Relaxed structures from a DFT study of B on Al's site next to Si on Al's site in AlN (P63mc)

They can include metastable forms, forms that only their symmetry keeps from distorting, and reference structures, such as a clean host or a free molecule. Many lattices were held, and may come from another functional. Learned potentials proposed many of the starting structures, and made any amorphous part.

A supercell with the defect (34 Al, 1 B, 36 N and 1 Si atoms, net moment 1 μB), relaxed in r2SCAN:
72
Lattice="-7.7678 -2.6908 -4.9789 7.7678 2.6908 -4.9789 4.6607 -8.0725 4.9789" pbc="T T T"
N 1.557 -0.895 -8.107
N -1.525 -0.87 -8.018
Al 0.023 -1.78 -7.465
N -1.553 -4.484 -5.583
N 1.529 -4.548 -5.558
N 4.629 -4.477 -5.57
N 2.822 -1.862 -5.596
N -3.108 -1.793 -5.581
N 0.021 -1.738 -5.523
N 4.705 0.737 -5.506
Al 1.547 -6.331 -4.965
Al 4.649 -6.285 -4.983
Al -3.109 -3.591 -4.985
Al 0.005 -3.607 -4.979
Al 3.06 -3.59 -4.99
Al -1.585 -0.876 -4.962
Si 1.537 -0.939 -5.002
Al 6.258 1.71 -4.942
B 5.273 -0.549 -4.741
N 4.753 -0.846 -3.255
N 1.553 -0.888 -3.212
N -4.657 -6.276 -3.102
N -1.555 -6.264 -3.063
N 1.547 -6.281 -3.064
N 4.672 -6.277 -3.072
N 7.777 -6.299 -3.057
N -3.139 -3.61 -3.094
N -0.023 -3.592 -3.081
N 3.104 -3.595 -3.09
N 6.215 -3.58 -3.069
N -1.573 -0.914 -3.068
N 7.806 -0.884 -3.038
Al 3.171 -1.773 -2.637
Al -3.116 -7.168 -2.492
Al -0.008 -7.172 -2.479
Al 3.107 -7.159 -2.477
Al 6.215 -7.202 -2.511
Al -4.688 -4.49 -2.452
Al 1.537 -4.477 -2.481
Al 4.661 -4.482 -2.493
Al 7.765 -4.5 -2.481
Al 0 -1.799 -2.518
Al 6.242 -1.78 -2.506
Al 9.339 -1.803 -2.478
Al 4.69 0.908 -2.504
Al -1.601 -4.462 -2.449
Al -3.109 -1.855 -2.444
N 3.14 -1.773 -0.698
N -1.547 -9.854 -0.611
N 6.194 -7.304 -0.568
N 3.084 -7.16 -0.575
N -0.038 -7.142 -0.575
N 7.761 -4.569 -0.575
N 1.517 -4.458 -0.581
N 4.666 -4.503 -0.59
N 10.872 -4.534 -0.57
N 0.07 -1.758 -0.649
N -1.667 -4.377 -0.529
Al -0.003 -8.953 0.003
Al 7.802 -6.386 0.014
Al 4.641 -6.291 0.012
Al -1.614 -6.221 0.011
Al 1.527 -6.25 0.012
Al 3.099 -3.569 -0.031
Al 6.222 -3.601 0.005
Al -0.049 -3.515 0.035
Al 1.596 -0.887 -0.04
N 1.55 -6.289 1.912
N 4.655 -6.286 1.906
N 7.776 -6.289 1.904
Al 3.096 -7.195 2.51
Al 6.215 -7.166 2.476

A supercell with the defect (34 Al, 1 B, 36 N and 1 Si atoms, net moment 1 μB), relaxed in HSE06:
72
Lattice="-7.7678 -2.6908 -4.9789 7.7678 2.6908 -4.9789 4.6607 -8.0725 4.9789" pbc="T T T"
N 1.557 -0.895 -8.108
N -1.524 -0.869 -8.017
Al 0.024 -1.78 -7.465
N -1.553 -4.483 -5.584
N 1.528 -4.55 -5.557
N 4.629 -4.475 -5.569
N 2.818 -1.862 -5.596
N -3.108 -1.793 -5.582
N 0.021 -1.737 -5.522
N 4.708 0.729 -5.502
Al 1.546 -6.332 -4.965
Al 4.649 -6.284 -4.983
Al -3.109 -3.591 -4.985
Al 0.005 -3.607 -4.979
Al 3.058 -3.59 -4.991
Al -1.585 -0.876 -4.962
Si 1.534 -0.939 -5.003
Al 6.259 1.709 -4.942
B 5.269 -0.552 -4.742
N 4.755 -0.845 -3.263
N 1.553 -0.888 -3.215
N -4.657 -6.276 -3.103
N -1.555 -6.263 -3.062
N 1.547 -6.281 -3.063
N 4.673 -6.276 -3.071
N 7.778 -6.299 -3.055
N -3.14 -3.61 -3.095
N -0.023 -3.592 -3.081
N 3.104 -3.594 -3.09
N 6.215 -3.58 -3.069
N -1.573 -0.915 -3.067
N 7.807 -0.884 -3.037
Al 3.171 -1.772 -2.641
Al -3.116 -7.168 -2.493
Al -0.008 -7.172 -2.479
Al 3.107 -7.158 -2.476
Al 6.215 -7.202 -2.511
Al -4.689 -4.49 -2.451
Al 1.537 -4.477 -2.481
Al 4.661 -4.481 -2.493
Al 7.765 -4.5 -2.481
Al 0 -1.799 -2.519
Al 6.242 -1.779 -2.508
Al 9.339 -1.803 -2.478
Al 4.692 0.907 -2.506
Al -1.601 -4.461 -2.448
Al -3.108 -1.857 -2.442
N 3.141 -1.772 -0.7
N -1.547 -9.854 -0.611
N 6.194 -7.307 -0.567
N 3.084 -7.16 -0.574
N -0.039 -7.14 -0.574
N 7.761 -4.572 -0.575
N 1.517 -4.458 -0.581
N 4.666 -4.503 -0.589
N 10.872 -4.534 -0.57
N 0.07 -1.758 -0.649
N -1.673 -4.371 -0.525
Al -0.003 -8.953 0.003
Al 7.804 -6.389 0.015
Al 4.642 -6.292 0.012
Al -1.615 -6.218 0.011
Al 1.527 -6.249 0.012
Al 3.099 -3.568 -0.032
Al 6.222 -3.601 0.005
Al -0.05 -3.514 0.036
Al 1.597 -0.887 -0.041
N 1.55 -6.289 1.913
N 4.656 -6.286 1.906
N 7.776 -6.289 1.904
Al 3.096 -7.195 2.51
Al 6.216 -7.166 2.475

A supercell with the defect (34 Al, 1 B, 36 N and 1 Si atoms, net moment 1 μB), relaxed in PBEsol:
72
Lattice="-7.7678 -2.6908 -4.9789 7.7678 2.6908 -4.9789 4.6607 -8.0725 4.9789" pbc="T T T"
N 1.559 -0.897 -8.104
N -1.525 -0.871 -8.018
Al 0.023 -1.782 -7.465
N -1.554 -4.483 -5.585
N 1.53 -4.547 -5.557
N 4.629 -4.477 -5.568
N 2.843 -1.851 -5.585
N -3.109 -1.794 -5.583
N 0.023 -1.739 -5.522
N 4.709 0.718 -5.497
Al 1.546 -6.332 -4.966
Al 4.649 -6.285 -4.982
Al -3.108 -3.591 -4.984
Al 0.005 -3.606 -4.98
Al 3.062 -3.59 -4.989
Al -1.586 -0.876 -4.963
Si 1.538 -0.936 -5.002
Al 6.258 1.711 -4.942
B 5.243 -0.567 -4.75
N 4.754 -0.846 -3.273
N 1.552 -0.887 -3.212
N -4.657 -6.273 -3.103
N -1.553 -6.262 -3.063
N 1.548 -6.281 -3.064
N 4.673 -6.277 -3.07
N 7.779 -6.298 -3.057
N -3.139 -3.61 -3.095
N -0.024 -3.593 -3.08
N 3.103 -3.596 -3.088
N 6.215 -3.58 -3.069
N -1.575 -0.915 -3.066
N 7.805 -0.885 -3.039
Al 3.171 -1.77 -2.643
Al -3.115 -7.166 -2.493
Al -0.008 -7.174 -2.48
Al 3.108 -7.159 -2.476
Al 6.217 -7.201 -2.51
Al 1.537 -4.478 -2.482
Al 4.661 -4.482 -2.492
Al 7.765 -4.498 -2.482
Al 0 -1.798 -2.518
Al 6.24 -1.779 -2.508
Al 9.34 -1.802 -2.478
Al 4.691 0.904 -2.506
Al -4.683 -4.489 -2.449
Al -1.601 -4.462 -2.446
Al -3.109 -1.856 -2.44
N 3.141 -1.771 -0.703
N -1.547 -9.854 -0.608
N 6.192 -7.302 -0.567
N 3.084 -7.16 -0.573
N -0.04 -7.138 -0.574
N 7.762 -4.573 -0.575
N 1.516 -4.457 -0.581
N 4.667 -4.502 -0.588
N 10.872 -4.537 -0.57
N 0.068 -1.76 -0.647
N -1.682 -4.366 -0.521
Al -0.003 -8.951 0.003
Al 7.804 -6.39 0.011
Al 4.642 -6.291 0.012
Al -1.616 -6.217 0.009
Al 1.527 -6.249 0.012
Al 3.1 -3.566 -0.034
Al 6.224 -3.6 0.004
Al -0.048 -3.517 0.034
Al 1.598 -0.888 -0.039
N 1.55 -6.288 1.912
N 4.655 -6.285 1.908
N 7.776 -6.29 1.903
Al 3.096 -7.194 2.509
Al 6.215 -7.167 2.477

A supercell with the defect (34 Al, 1 B, 36 N and 1 Si atoms, net moment 1 μB), relaxed in RPBE:
72
Lattice="-7.7678 -2.6908 -4.9789 7.7678 2.6908 -4.9789 4.6607 -8.0725 4.9789" pbc="T T T"
N 1.56 -0.897 -8.105
N -1.525 -0.87 -8.016
Al 0.024 -1.781 -7.466
N -1.553 -4.483 -5.585
N 1.531 -4.548 -5.557
N 4.628 -4.478 -5.568
N -3.109 -1.794 -5.583
N 2.85 -1.848 -5.582
N 0.023 -1.74 -5.523
N 4.703 0.722 -5.503
Al 1.546 -6.333 -4.966
Al 4.648 -6.286 -4.983
Al -3.109 -3.591 -4.985
Al 0.006 -3.606 -4.981
Al 3.062 -3.589 -4.989
Al -1.585 -0.876 -4.964
Si 1.54 -0.937 -5.002
Al 6.257 1.707 -4.942
B 5.255 -0.56 -4.746
N 4.75 -0.849 -3.268
N 1.552 -0.887 -3.21
N -4.656 -6.273 -3.102
N -1.553 -6.263 -3.063
N 1.547 -6.28 -3.063
N 4.673 -6.277 -3.07
N 7.779 -6.298 -3.056
N -3.139 -3.61 -3.096
N -0.025 -3.593 -3.081
N 3.103 -3.596 -3.088
N 6.215 -3.58 -3.069
N -1.575 -0.915 -3.067
N 7.806 -0.885 -3.037
Al 3.171 -1.771 -2.643
Al -3.115 -7.167 -2.493
Al -0.008 -7.174 -2.48
Al 3.107 -7.158 -2.476
Al 6.217 -7.201 -2.511
Al 1.536 -4.477 -2.481
Al 4.661 -4.481 -2.492
Al 7.764 -4.498 -2.482
Al 0 -1.798 -2.52
Al 6.239 -1.778 -2.508
Al 9.341 -1.802 -2.478
Al 4.691 0.904 -2.506
Al -4.683 -4.488 -2.447
Al -1.601 -4.462 -2.448
Al -3.109 -1.856 -2.443
N 3.142 -1.772 -0.704
N -1.547 -9.854 -0.608
N 6.192 -7.301 -0.568
N 3.083 -7.159 -0.573
N -0.04 -7.139 -0.574
N 7.76 -4.572 -0.575
N 1.514 -4.456 -0.579
N 4.666 -4.502 -0.588
N 10.871 -4.539 -0.569
N 0.071 -1.758 -0.649
N -1.683 -4.373 -0.526
Al -0.002 -8.951 0.003
Al 7.803 -6.388 0.011
Al 4.642 -6.291 0.012
Al -1.616 -6.219 0.009
Al 1.526 -6.248 0.012
Al 3.098 -3.566 -0.034
Al 6.223 -3.6 0.004
Al -0.053 -3.516 0.035
Al 1.599 -0.888 -0.04
N 1.55 -6.288 1.913
N 4.655 -6.286 1.908
N 7.776 -6.29 1.904
Al 3.096 -7.195 2.51
Al 6.215 -7.167 2.477
